gaseous NbOBr (name: bromooxoniobium) was studied in ωB97X-D3(BJ), where its Nb-O distance equals 1.676 Å, its Nb-Br distance equals 2.466 Å and its Br-Nb-O angle equals 119 degrees.
Within r²SCAN, nickel diffusion via vacancies in TiSi2 in #70 (replacing titanium, with a titanium-site vacancy as its partner, axes labelled in order of increasing length a, b, c) (remark: not checked against measurements; an upper bound; may be too low, as another hop didn't converge; activation energies built on it missed their lab check) is found to have a migration barrier (along [110]) of 4.10 eV and a top of the highest hop in which the guest moves (above the lowest guest-vacancy pair) of 3.07 eV.
A complex of a fluorine substitutional on oxygen and a gallium substitutional on aluminum in corundum (Al2O3) (defect charge of -1) was studied in r²SCAN, where its Bader charge of O (one atom 5.1 Å from the defect's centre) equals -1.68 e.
Within PBEsol ΔSCF on r2SCAN+rVV10 geometries, an O atom (in ClMoO2; bonded to Mo, and to Ga of the surface; one of 2 alike) of the adsorbed product of the step MoO2Cl2 → MoO2Cl* + Cl* on bare GaAs(110) surface (adsorption density 0.74 nm⁻²) (remark: not checked against measurements; the product may have lower forms; less sure, as electrons probably drifted into a level that the hole pulls down) is found to have a core-level O 1s binding-energy shift (relative to O bonded to Mo in gaseous MoO2Cl2) of -2.40 eV.
Within LDA, Al0.75Sc0.25N (wurtzite), La content 8.33% of cation sites (fully relaxed, single Al32Sc12La4N48 SQS) (remark: not checked against measurements) is found to have a lattice constant a of 3.272 Å and a lattice constant c of 5.027 Å.
an O vacancy in a stack of amorphous Ta2O5 between TiN(001) electrodes (2.1 Å from the electrode's outer plane at interface 1, at a site bonded to 2 Ta + 1 Ti, 8.6×10¹³ per cm²) was studied in HSE06 (remark: one site in one model; only its sign was checked against measurements), where its shift of the electron barrier (positive if the effective work function rises) equals -0.16 eV.
Within r²SCAN, an O atom (bonded to 2 Ga and 1 Zn; 2.71 Å from the defect) at interstitial H (charge -1; as H on metal; nearest metals Ga at 1.6 Å, Ga at 2.1 Å, Ga at 3.0 Å, Ga at 3.1 Å and Zn at 3.3 Å) in amorphous Ga-Zn-O with Ga:Zn = 5:1 (remark: such values missed their lab check; a learned potential made the glass; usually not the lowest form at this charge; includes a lasting rearrangement of the glass) is found to have a quadrupole coupling C_Q of ¹⁷O of 4.73 MHz and a field-gradient asymmetry η of 0.83.
atomic N on the Si-terminated tetragonal MoSi2(112) surface (1.2 N atoms/nm², most stable site) was studied in BEEF-vdW on rescaled rev-vdW-DF2 geometries (remark: the same calculation in rev-vdW-DF2 missed its lab check on pure metals), where its adsorption energy (N taken from gaseous NH3 minus 3/2 H2, negative if exothermic) equals -0.01 eV.